LiSrSb (space group Pnma) by perturbation theory (r2SCAN) -> high-frequency dielectric constant ε_∞ used in the AMSET calculation 8.5
(101)-oriented CaBe2Ge2-type GdIr2Si2 surface by r2SCAN+rVV10 -> workfunction 3.71 eV
antimony oxysulfide (space group P4/nmm) by vdW-DF-cx -> calculated density 5.43 g/cm^3, E_hull (compound itself excluded from the hull) 26 meV/atom; vs expt.: Sb2OS2 (kermesite, P-1): density 4.68 g/cm³ (specific gravity)
(10-13)-oriented TaCrB4 surface (space group P6/mmm) by DFT-r2SCAN -> surface formation energy 2.44 J/m2
Ta2Se9 (space group P-1) by r2SCAN+rVV10 -> K_0 22 GPa
(31-4)-oriented η′-Cu6Sn5 surface by DFT-r2SCAN -> workfunction 4.51 eV
YPt2Si2 (space group I4/mmm) by r2SCAN+rVV10 -> largest plasma energy ħω_p along any direction 6.00 eV, plasma frequency spread Δω_p (max − min) 1.22 eV
Ca2HgZnS4 (space group I-42m) by r2SCAN+rVV10 -> K_0 54 GPa
Ba2MgCoCr2F14 (space group C2/c) by Boltzmann equation in r2SCAN+U (remark: without scattering by spins) -> maximum-to-minimum directional phonon thermal conductivity ratio at 300 K from r²SCAN+U 1.48, smallest principal value of the r2SCAN+U lattice thermal conductivity tensor at 300 K 0.79 W m⁻¹ K⁻¹, r2SCAN+U BTE lattice thermal conductivity κ_lat at 300 K, averaged over x, y and z 1.03 W m⁻¹ K⁻¹
Fe5Co4Ge (space group C2/m) by r2SCAN+DMFT at 600 K with a fixed double counting -> T_vis of a 10 nm metal film from DMFT 21 %, E_g from paramagnetic DMFT optics 0.0 eV, DMFT optical spectral weight below 0.5 eV relative to band theory 52 %, α_DMFT(λ = 5000 nm) 26.8 per μm, reflectivity at 5000 nm (DMFT) 83 %, flat-surface solar absorptivity calculated by DMFT 33.8 %
InAlAs2 (space group R3m) by Boltzmann equation in the hybrid HSE06 -> relative coherence contribution to the lattice thermal conductivity at 300 K (HSE06) 0.21 %, HSE06 Boltzmann-transport lattice thermal conductivity anisotropy (highest/lowest direction) at 300 K 1.32, smallest principal value of the HSE06 BTE lattice thermal conductivity tensor at 300 K 21.78 W m⁻¹ K⁻¹, mean phonon Γ/ω (HSE06, 300 K) 0.5 %, HSE06-BTE ⟨κ_l⟩ at 300 K 26.41 W m⁻¹ K⁻¹
CaCu5 (space group P6/mmm), (30-31) surface by DFT-r2SCAN -> workfunction 3.71 eV
Ca3Ni4As4 (space group Immm) by DFT-r2SCAN -> modulus of rigidity 45 GPa, Young's modulus 116 GPa
RhCuGa2 (space group Fm-3m) by DFT-r2SCAN -> modulus of rigidity 26 GPa, Young's modulus 73 GPa
CdInAlS4 (space group I-4) by r2SCAN+rVV10 -> net magnetization 0.00 μB/atom
RhSbS (space group P2_13) by DFT-r2SCAN -> electron-phonon coupling strength calculated with r2SCAN at a hole concentration of 0.05 per atom 0.439, logarithmic average phonon frequency ω_log at 0.05 holes per atom in r2SCAN 22.5 meV, T_c (anisotropic, r2SCAN, 0.05 holes/atom) 1.7 K, r2SCAN-calculated critical temperature for superconductivity at a hole doping level of 0.05 per atom 1.6 K